First-principles data

Boltzmann equation in r²SCAN+rVV10 predicts that AgCd2AlTe4 (space group I-42m, No. 121) has a r2SCAN BTE coherent share of κ_lat at room temperature of 4.00 %, a r2SCAN+rVV10 anisotropy ratio (max/min) of the lattice thermal conductivity at room temperature of 1, a κ_lat along the lowest-conductivity axis (T = 300 K, r2SCAN+rVV10) of 2.11 W/m·K, an average frequency-normalised phonon broadening at room temperature from r2SCAN including dispersion interactions of 2.7 % and a r2SCAN BTE lattice thermal conductivity at room temperature, averaged over x, y and z of 2.11 W/m·K.
Boltzmann equation in r²SCAN predicts that beta-PbO2 has a r2SCAN BTE coherent share of κ_lat at room temperature of 2.00 % and an average frequency-normalised phonon broadening at room temperature at the r2SCAN level of 1.9 %.
Boltzmann equation in r²SCAN predicts that LaSbO4 (space group P2_1/c, No. 14) has a r2SCAN BTE coherent share of κ_lat at room temperature of 9.52 %, a κ_ph anisotropy ratio (max/min, 300 K, r2SCAN-BTE) of 1.71, a lowest directional κ_L at room temperature (r2SCAN) of 3.08 W/m·K, a r2SCAN BTE mode-averaged phonon linewidth normalized by frequency at room temperature of 2.06 % and a r2SCAN BTE lattice thermal conductivity at room temperature, averaged over x, y and z of 4.39 W/m·K.
Boltzmann equation in r²SCAN gives SnVO4 (space group Cmmm, No. 65) a r2SCAN BTE coherent share of κ_lat at room temperature of 2.52 % and a r2SCAN BTE mode-averaged phonon linewidth normalized by frequency at room temperature of 2.05 %.
Boltzmann equation in r²SCAN gives CdBeO2 (space group I-42d, No. 122) a r2SCAN BTE coherent share of κ_lat at room temperature of 4.00 %, a κ_ph anisotropy ratio (max/min, 300 K, r2SCAN-BTE) of 1.11, a κ_lat along the lowest-conductivity axis (T = 300 K, BTE, r²SCAN) of 8.26 W/m·K, a r2SCAN BTE mode-averaged phonon linewidth normalized by frequency at room temperature of 1.70 % and a directionally averaged lattice contribution to the thermal conductivity at room temperature (DFT, r2SCAN) of 8.8 W/m·K.
Boltzmann equation in r²SCAN predicts that Ga2AlN3 (space group Imm2, No. 44) has a r2SCAN BTE coherent share of κ_lat at room temperature of 0.07 %, a κ_ph anisotropy ratio (max/min, 300 K, r2SCAN-BTE) of 1.31, a κ_lat along the lowest-conductivity axis (T = 300 K, BTE, r²SCAN) of 113.78 W/m·K, an average frequency-normalised phonon broadening at room temperature at the r2SCAN level of 0.3 % and a r2SCAN BTE lattice thermal conductivity at room temperature, averaged over x, y and z of 126.73 W/m·K.
Boltzmann equation in r²SCAN+rVV10 predicts that InGeSe (space group R-3m) has a r2SCAN BTE coherent share of κ_lat at room temperature of 0.37 %, a κ_ph anisotropy ratio (max/min, 300 K, r2SCAN-BTE) of 8.39, a κ_lat along the lowest-conductivity axis (T = 300 K, r2SCAN+rVV10) of 1.93 W/m·K, an average frequency-normalised phonon broadening at room temperature from r2SCAN including dispersion interactions of 0.6 % and a r2SCAN BTE lattice thermal conductivity at room temperature, averaged over x, y and z of 11.46 W/m·K.
Boltzmann equation in r²SCAN predicts that Zn2InGaO5 (space group P63/mmc) has a r2SCAN BTE coherent share of κ_lat at room temperature of 1.00 %, a κ_ph anisotropy ratio (max/min, 300 K, r2SCAN-BTE) of 1.81, a κ_lat along the lowest-conductivity axis (T = 300 K, BTE, r²SCAN) of 15.11 W/m·K, a r2SCAN BTE mode-averaged phonon linewidth normalized by frequency at room temperature of 1.30 % and a r2SCAN BTE lattice thermal conductivity at room temperature, averaged over x, y and z of 23.25 W/m·K.
Boltzmann equation in r²SCAN+rVV10 predicts that InSnS3 (space group R-3, No. 148) has a r2SCAN BTE coherent share of κ_lat at room temperature of 4.64 %, a r2SCAN+rVV10 anisotropy ratio (max/min) of the lattice thermal conductivity at room temperature of 6.12, a κ_lat along the lowest-conductivity axis (T = 300 K, BTE, r²SCAN) of 0.80 W/m·K, an average frequency-normalised phonon broadening at room temperature from r2SCAN including dispersion interactions of 2.3 % and a r2SCAN BTE lattice thermal conductivity at room temperature, averaged over x, y and z of 3.54 W/m·K.
Boltzmann equation in r²SCAN+rVV10 predicts that MgBeSe2 (space group I-42d, No. 122) has a r2SCAN BTE coherent share of κ_lat at room temperature of 0.80 %, a κ_ph anisotropy ratio (max/min, 300 K, r2SCAN-BTE) of 1.14, a κ_lat along the lowest-conductivity axis (T = 300 K, BTE, r²SCAN) of 17.01 W/m·K, a r2SCAN BTE mode-averaged phonon linewidth normalized by frequency at room temperature of 0.59 % and a r2SCAN BTE lattice thermal conductivity at room temperature, averaged over x, y and z of 18.62 W/m·K.
Boltzmann equation in r²SCAN predicts that chalcopyrite AgGaS2 has a r2SCAN BTE coherent share of κ_lat at room temperature of 11.72 %, a κ_ph anisotropy ratio (max/min, 300 K, r2SCAN-BTE) of 1.14, a κ_lat along the lowest-conductivity axis (T = 300 K, BTE, r²SCAN) of 0.94 W/m·K, a r2SCAN BTE mode-averaged phonon linewidth normalized by frequency at room temperature of 3.57 % and a r2SCAN BTE lattice thermal conductivity at room temperature, averaged over x, y and z of 1.03 W/m·K. When it is measured, the thermal conductivity is 1.4 W/(m K) (chalcopyrite).
Boltzmann equation in r²SCAN predicts that cubic MgO2 has a r2SCAN BTE coherent share of κ_lat at room temperature of 2.30 %, a κ_ph anisotropy ratio (max/min, 300 K, r2SCAN-BTE) of 1.00, a κ_lat along the lowest-conductivity axis (T = 300 K, BTE, r²SCAN) of 39.42 W/m·K, a r2SCAN BTE mode-averaged phonon linewidth normalized by frequency at room temperature of 0.77 % and a directionally averaged lattice contribution to the thermal conductivity at room temperature (DFT, r2SCAN) of 39.4 W/m·K.